{"formula": "HF₂⁻-mediated Ge–O cleavage of Ge(OH)₃-OSiH₃, a cluster model of oxidized SiGe, in aqueous solution", "case": "no extra explicit H2O, [etchant] = 1 M, associative mechanism", "xc": "ωB97M-V/SMD//B3LYP-D4", "remark": "this method missed its lab check; the change with temperature is unreliable; with so few waters the barrier may be far off", "Gibbs energy barrier at 80 °C (largest rise from the reactants or any minimum reached first) [kJ/mol]": 30.2, "log10 of the Eyring rate per bond in s⁻¹ (80 °C, 1 mol/L of etchant)": 8.4}
{"formula": "Mg/Zr co-substituted wurtzite-type AlN with cation fractions x_Mg = 12.5% and x_Zr = 12.5% and the dopants successively filling adjacent cation planes normal to [0001]", "case": "Al₃₆Mg₆Zr₆N₄₈ supercell, zero stress", "xc": "r²SCAN+rVV10", "mean Bader charge of Mg [e]": 1.69}
{"formula": "Se at the Σ5 (210)/[001] symmetric tilt GB in body-centred cubic Mo", "case": "1 solute atom per 0.89 nm²", "xc": "RPBE", "remark": "only its sign in r2SCAN was checked against measurements", "Rice-Wang change in the work of separation per solute atom (negative if embrittling) (solute at its most stable site on either fracture surface) [eV]": -2.82}
{"formula": "V_O with 2 added H near the a-SiO₂/a-InGaZnO₄ interface", "case": "at a depth of 5.6 Å in amorphous SiO₂ from interface 1", "xc": "HSE06", "remark": "one site in one model; includes a wider rearrangement of the stack; an unsure charge correction; the passivant doesn't stay bonded at the defect; not checked against measurements", "binding energy (positive if bound) relative to 2 separate atoms of interstitial H 4.1 Å into the amorphous SiO2 (Fermi level at the VBM of amorphous InGaZnO4) [eV]": 0.21, "binding energy (positive if bound) relative to 2 separate atoms of interstitial H 4.1 Å into the amorphous SiO2 (Fermi level at mid-gap of amorphous InGaZnO4) [eV]": 0.21, "binding energy (positive if bound) relative to 2 separate atoms of interstitial H 4.1 Å into the amorphous SiO2 (Fermi level at the CBM of amorphous InGaZnO4) [eV]": 0.21}